DFT results

With hybrid DFT (HSE06), we obtain for SrCa4Mg in P4/mmm, tetragonal an elastic modulus C33 of 19.40 GPa, an elastic modulus C44 of 16.70 GPa, a ν_VRH of 0.262, a longitudinal wave velocity of the polycrystalline aggregate of 4.115 km/s, a polycrystalline transverse sound velocity of 2.337 km/s and a Debye temperature Θ_D from the average sound velocity of 222.6 K. With DFT (PBEsol), we obtain for WMo5N3 in P3m1, trigonal an elastic modulus C33 of 544.8 GPa, an elastic modulus C44 of 127.4 GPa, a ν_VRH of 0.347, a longitudinal wave velocity of the polycrystalline aggregate of 6.667 km/s, a polycrystalline transverse sound velocity of 3.223 km/s and a Debye temperature Θ_D from the average sound velocity of 474.1 K. With DFT (PBEsol), we obtain for TiTaAl in P63/mmc, hexagonal an elastic modulus C33 of 340.1 GPa, an elastic modulus C44 of 73.70 GPa, a ħω_p (directional average) of 2.912 eV, a free-carrier plasma energy in the ab plane of 2.691 eV, a Drude ħω_p (c-axis component) of 3.310 eV and an orientation-averaged ρλ product of 22.79 10⁻¹⁶ Ω m². Calculations on Zr2Cu2GeSiP2 in P-4m2, tetragonal with DFT (PBEsol) yield an elastic modulus C33 of 226.3 GPa, an elastic modulus C44 of 99.33 GPa, a ν_VRH of 0.231, a longitudinal wave velocity of the polycrystalline aggregate of 6.545 km/s, a polycrystalline transverse sound velocity of 3.871 km/s and a Debye temperature Θ_D from the average sound velocity of 517.4 K. Calculations on Ti3GaC2 in P63/mmc, hexagonal with DFT (PBEsol) yield an elastic modulus C33 of 313.4 GPa, an elastic modulus C44 of 128.1 GPa, a ν_VRH of 0.191, a longitudinal wave velocity of the polycrystalline aggregate of 8.113 km/s, a polycrystalline transverse sound velocity of 5.016 km/s and a Debye temperature Θ_D from the average sound velocity of 715.0 K. With DFT (r2SCAN), we obtain for TaNb5Ir2 in I4/mmm, tetragonal an elastic modulus C33 of 333.1 GPa, an elastic modulus C44 of 66.87 GPa, a ν_VRH of 0.420, a longitudinal wave velocity of the polycrystalline aggregate of 4.673 km/s, a polycrystalline transverse sound velocity of 1.732 km/s and a Debye temperature Θ_D from the average sound velocity of 227.4 K. Calculations on Zn2Sc3InO8 in R-3m, rhombohedral with DFT (PBEsol) yield an elastic modulus C33 of 263.1 GPa, an elastic modulus C44 of 59.03 GPa, a ν_VRH of 0.307, a longitudinal wave velocity of the polycrystalline aggregate of 7.063 km/s, a polycrystalline transverse sound velocity of 3.725 km/s and a Debye temperature Θ_D from the average sound velocity of 542.1 K. With DFT (PBEsol), we obtain for TiNi5P in P4/mmm, tetragonal an elastic modulus C33 of 299.5 GPa, an elastic modulus C44 of 88.75 GPa, a ν_VRH of 0.332, a longitudinal wave velocity of the polycrystalline aggregate of 6.419 km/s, a polycrystalline transverse sound velocity of 3.220 km/s and a Debye temperature Θ_D from the average sound velocity of 477.3 K. Calculations on Sr2Zn2GeSn in P-6m2, hexagonal with DFT (PBEsol) yield an elastic modulus C33 of 49.72 GPa, an elastic modulus C44 of 31.97 GPa, a ν_VRH of 0.216, a longitudinal wave velocity of the polycrystalline aggregate of 4.053 km/s, a polycrystalline transverse sound velocity of 2.438 km/s and a Debye temperature Θ_D from the average sound velocity of 272.6 K. Calculations on Mg2HfZn3 in P4/mmm with DFT (PBEsol) yield an elastic modulus C33 of 98.94 GPa, an elastic modulus C44 of 72.43 GPa, a ħω_p (directional average) of 4.813 eV, a free-carrier plasma energy in the ab plane of 5.096 eV, a Drude ħω_p (c-axis component) of 4.192 eV and an orientation-averaged ρλ product of 14.33 10⁻¹⁶ Ω m². With DFT (PBEsol), we obtain for Ga2AlNAs2 in P3m1, trigonal an elastic modulus C33 of 184.2 GPa, an elastic modulus C44 of 35.86 GPa, a ν_VRH of 0.308, an empirical Vickers hardness estimate of 5.487 GPa, a longitudinal wave velocity of the polycrystalline aggregate of 5.192 km/s and a polycrystalline transverse sound velocity of 2.733 km/s. With DFT (PBEsol), we obtain for InPO4 in I-4, tetragonal an elastic modulus C33 of 25.35 GPa, an elastic modulus C44 of 9.28 GPa, a ν_VRH of 0.292, a longitudinal wave velocity of the polycrystalline aggregate of 2.933 km/s, a polycrystalline transverse sound velocity of 1.591 km/s and a Debye temperature Θ_D from the average sound velocity of 204.7 K. Calculations on Mg3Pd2In in P4/mmm, tetragonal with DFT (PBEsol) yield an elastic modulus C33 of 65.90 GPa, an elastic modulus C44 of 38.41 GPa, a ħω_p (directional average) of 6.926 eV, a free-carrier plasma energy in the ab plane of 6.855 eV, a Drude ħω_p (c-axis component) of 7.067 eV and an orientation-averaged ρλ product of 10.79 10⁻¹⁶ Ω m². With rVV10, we obtain for Ti3S2Se4 in P3m1 an elastic modulus C33 of 44.08 GPa, an elastic modulus C44 of 12.27 GPa and a ν_VRH of 0.245. Calculations on Na2CsNbO4 in I-42m, tetragonal with DFT (PBEsol) yield an elastic modulus C33 of 49.74 GPa, an elastic modulus C44 of 15.14 GPa, a ν_VRH of 0.303, a longitudinal wave velocity of the polycrystalline aggregate of 4.055 km/s, a polycrystalline transverse sound velocity of 2.154 km/s and a Debye temperature Θ_D from the average sound velocity of 275.1 K. Calculations on ZrRhAuZn in I-4m2, tetragonal with DFT (PBEsol) yield an elastic modulus C33 of 268.0 GPa, an elastic modulus C44 of 58.25 GPa, a free-carrier plasma energy in the ab plane of 1.895 eV, an orientation-averaged ρλ product of 57.51 10⁻¹⁶ Ω m², an in-plane ρ_0 × λ (⊥ c) of 54.70 10⁻¹⁶ Ω m² and a ν_VRH of 0.384. With DFT (PBEsol), we obtain for kesterite Ag2ZnSiS4 an elastic modulus C33 of 86.28 GPa, an elastic modulus C44 of 24.80 GPa, a highest Gamma-point phonon wavenumber of the calculated cell of 486.0 cm-1, a ν_VRH of 0.369, a longitudinal wave velocity of the polycrystalline aggregate of 4.756 km/s and a polycrystalline transverse sound velocity of 2.163 km/s. Calculations on ZrSn2O6 in P-31m with vdW-DF3-opt1 yield an elastic modulus C33 of 221.5 GPa, an elastic modulus C44 of 126.8 GPa, a ν_VRH of 0.288, a longitudinal wave velocity of the polycrystalline aggregate of 7.055 km/s, a polycrystalline transverse sound velocity of 3.851 km/s and a Debye temperature Θ_D from the average sound velocity of 554.1 K. With PBEsol+U, we obtain for BaCaOS in P63mc, hexagonal an elastic modulus C33 of 65.71 GPa, an elastic modulus C44 of 24.37 GPa, a ν_VRH of 0.339, a longitudinal wave velocity of the polycrystalline aggregate of 4.573 km/s, a polycrystalline transverse sound velocity of 2.260 km/s and a Debye temperature Θ_D from the average sound velocity of 258.0 K. With DFT (PBEsol), we obtain for In2GaP2Sb in P3m1, trigonal an elastic modulus C33 of 117.6 GPa, an elastic modulus C44 of 25.26 GPa, a ν_VRH of 0.298, an empirical Vickers hardness estimate of 4.069 GPa, a longitudinal wave velocity of the polycrystalline aggregate of 4.311 km/s and a polycrystalline transverse sound velocity of 2.310 km/s. With PBEsol+SOC, we obtain for KZn4P2As in P4/mmm, tetragonal an elastic modulus C33 of 56.13 GPa, an elastic modulus C44 of 8.22 GPa, a ν_VRH of 0.305, a longitudinal wave velocity of the polycrystalline aggregate of 3.759 km/s, a polycrystalline transverse sound velocity of 1.992 km/s and a Debye temperature Θ_D from the average sound velocity of 243.6 K. With DFT (PBEsol), we obtain for Ca2Ir3Si in R-3m, rhombohedral an elastic modulus C33 of 251.7 GPa, an elastic modulus C44 of 47.13 GPa, a ħω_p (directional average) of 3.752 eV, a free-carrier plasma energy in the ab plane of 3.470 eV, a Drude ħω_p (c-axis component) of 4.260 eV and an orientation-averaged ρλ product of 14.80 10⁻¹⁶ Ω m². With HSE03, we obtain for In4NP2Sb in P-4m2 an elastic modulus C33 of 89.00 GPa, an elastic modulus C44 of 37.94 GPa, a ν_VRH of 0.304, an empirical Vickers hardness estimate of 4.778 GPa, a longitudinal wave velocity of the polycrystalline aggregate of 4.515 km/s and a polycrystalline transverse sound velocity of 2.394 km/s. With DFT (PBEsol), we obtain for WPt4 in I4/m, tetragonal an elastic modulus C33 of 441.6 GPa, an elastic modulus C44 of 163.1 GPa, a highest Gamma-point phonon wavenumber of the calculated cell of 178.5 cm-1, a ν_VRH of 0.321, a longitudinal wave velocity of the polycrystalline aggregate of 4.721 km/s and a polycrystalline transverse sound velocity of 2.425 km/s.